Simulation summary

| Compound | Symmetry | Theory | Remark | Energy relative to the F-43m structure [meV/atom] |
|---|---|---|---|---|
| TaNiGa | Cmcm | DFT (LDA) | doubtful: it includes the strain energy of another functional's geometry | 69.38 |
| NiZnAs | P4/nmm, #129 | AM05 | doubtful: it includes the strain energy of another functional's geometry | -51.69 |
| ZrCo5 | P6/mmm, #191 | hybrid DFT (HSE06) | doubtful: the run may have ended in a false, metastable or unconverged electronic or spin state | 55.80 |
| indium(III) telluride | Imm2, #44 | BEEF-vdW | - | -37.65 |